Simulation summary

[r2SCAN and HSE06] Gd5Lu3O12 (#24): ion-clamped dielectric constant = 3.71, vibrational part of the static dielectric constant = 9.86, RI = 1.93, birefringence Δn = 0.001, reflectivity below the band gap = 0.100, electronic dipole polarizability = 34.1 Å³ per formula unit
[HSE06] La3AuSiS7 (#173): ion-clamped dielectric constant = 6.40, RI = 2.53, birefringence Δn = 0.023, reflectivity below the band gap = 0.188, electronic dipole polarizability = 42.6 Å³ per formula unit
[r2SCAN and r2SCAN+rVV10] MgTe (R-3m): ion-clamped dielectric constant = 4.96, vibrational part of the static dielectric constant = 1.87, RI = 2.23, birefringence Δn = 0.100, reflectivity below the band gap = 0.145, electronic dipole polarizability = 8.99 Å³ per formula unit
[r2SCAN+U and HSE06] CrPuO3 (Pnma): ion-clamped dielectric constant = 5.39, vibrational part of the static dielectric constant = 16.0, RI = 2.32, birefringence Δn = 0.052, reflectivity below the band gap = 0.158, electronic dipole polarizability = 8.13 Å³ per formula unit
[HSE06] Bi2Al4O9 (#55): ion-clamped dielectric constant = 3.82, RI = 1.95, birefringence Δn = 0.085, reflectivity below the band gap = 0.104, electronic dipole polarizability = 20.7 Å³ per formula unit
[r2SCAN+U] 2H delafossite silver cobalt oxide: ion-clamped dielectric constant = 8.47, vibrational part of the static dielectric constant = 2.22, RI = 2.91, birefringence Δn = 0.182, reflectivity below the band gap = 0.239, electronic dipole polarizability = 7.43 Å³ per formula unit
[r²SCAN] Nd4O4Se3 (#38): ion-clamped dielectric constant = 7.30, vibrational part of the static dielectric constant = 13.8, RI = 2.70, birefringence Δn = 1.171, reflectivity below the band gap = 0.211, electronic dipole polarizability = 35.7 Å³ per formula unit
[r²SCAN] barium molybdate (#62) (remark: has imaginary modes): ion-clamped dielectric constant = 3.25, RI = 1.80, birefringence Δn = 0.014, reflectivity below the band gap = 0.082, electronic dipole polarizability = 10.5 Å³ per formula unit, frequency of the highest polar LO mode = 939 cm^-1